{"formula": "Ca₂NbO₄", "sg": "Pbca, No. 61", "case": "spin-paired calculation", "xc": "r2SCAN+rVV10", "E_f [eV per atom]": -3.10}
{"formula": "Sb5Se8", "sg": "F-43m", "xc": "r2SCAN+rVV10", "E_f [eV per atom]": -0.18}
{"formula": "Nb2NiSi2", "sg": "C2/m", "xc": "r²SCAN", "E_f [eV per atom]": -0.74}
{"formula": "CoCd15Sn16As24P8", "sg": "P1", "xc": "r2SCAN+rVV10", "E_f [eV per atom]": -0.16}